{"formula": "unsupported (-111) nanosheet comprising 6 cationic layers of m-HfO2 (P21/c)", "case": "bare, doped with 2 N for O and 1 O vacancy per 44 Å² cell, dopants in the second cation layer", "xc": "r2SCAN+rVV10", "remark": "not checked against measurements", "mean number of cations bound to N": 4, "mean bond length of N [Å]": 2.120, "mean Bader charge of N [e]": -1.67, "shortest distance from O vacancy to N [Å]": 2.22, "shortest distance from N to N [Å]": 3.69, "mean change in the bond vectors far from the dopants [Å]": 0.00}
{"formula": "low quartz (SiO2)", "case": "point defect Fe_Si, charge -2, spin 2, about C2 symmetry, nucleus: O with 2 Si at 1.60 to 1.61 Å, 3.54 Å from the atom with the most spin, mean of 2 alike", "xc": "DD-PBE0 on HSE06 geometries", "isotropic ¹⁷O hyperfine coupling a [MHz]": -0.03, "axial ¹⁷O hyperfine coupling b (A∥ = a + 2b) [MHz]": -0.24, "quadrupole coupling eQVzz/h of ¹⁷O [MHz]": -5.81, "net spin on the atom (in its Voronoi cell) [electrons]": 0.001}
{"formula": "thermal ALD of Rh on Rh(111) from Rh(Me-amd)(CO)2, then CH3CH(CH3)OH", "case": "doses: 10 Pa for 2 s then 100 Pa for 10 s, with 5 s purges, Me-amd: N,N'-dimethylacetamidinate", "xc": "a mean-field microkinetic model on r2SCAN+rVV10//rev-vdW-DF2 (worse than guessing on published processes)", "remark": "this model missed its lab check; the model has no sink for the precursor's carbon, so any that stays limits growth; the slab's lower magnetic state isn't used; no growth of Rh, with solid C favoured; that may be false, as this functional puts deposition too far uphill", "net Rh growth per cycle (200 °C) [atoms/nm²]": 0.00}
{"formula": "hydroxylated (001) surface of monoclinic ZrO2, bearing 7.5 bridging OH groups per square nanometre", "case": "reaction O-H* + AlMe2Cl → O-AlMeCl* + CH4 (first ligand exchange), 1.07 nm² cell", "xc": "RPBE//r2SCAN+rVV10", "remark": "r2SCAN+rVV10 missed its lab check on barriers", "activation barrier (from the adsorbed state) [eV]": 0.59, "transition-state energy (relative to the separated reactants) [eV]": -0.10, "reverse barrier (from the adsorbed products) [eV]": 1.25}